DFT results

an O vacancy near the interface of m-HfO₂(001) on a-SiO₂ (2.6 Å into the monoclinic HfO2 from interface 2, at a site bonded to 4 Hf) was studied in HSE06 (remark: one site in one model; shallow levels aren't counted), where its lowest-formation-energy charge state at the VBM of monoclinic HfO₂ equals 2 e and its stable charge state for a Fermi level at the conduction band bottom of monoclinic HfO₂ equals 0.00 e.